Computed values

Crystal, Symmetry, Case, Method, Result
C10H10O4Te2, P-1, at 1 GPa, DD-r2SCANH, computed E_g^dir 4.689 eV
HgZn2Te3, P1, -, hybrid DFT (HSE06), computed E_g^dir 0.768 eV; orientationally averaged effective hole mass (harmonic average) 0.321 m₀
Ag4In4Se5S3, P1, -1% biaxial strain in the (001) plane, sX-LDA, computed E_g^dir 1.175 eV
PbRb2Br4, C2/m, -, r2SCAN+rVV10, computed E_g^dir 3.363 eV
Ge, P43212, "biaxial ε_∥ = +0.5%, (001) plane", MS0, computed E_g^dir 0.649 eV
Sr4Te3S, Pm-3m, uniaxial strain ε = -1% along [001], PBE0, computed E_g^dir 3.420 eV
Te2SeSO8, Cm, uniaxial strain ε = -2.4% along [100], hybrid DFT (HSE06), computed E_g^dir 4.444 eV; strain energy 2.778 meV/atom; longitudinal stress in uniaxial tension (+) or compression (−) -2.049 GPa
Al2Ga5Sb7, I-4m2, uniaxial strain ε = +2.4% along [001], DFT (PBEsol), computed E_g^dir 0.237 eV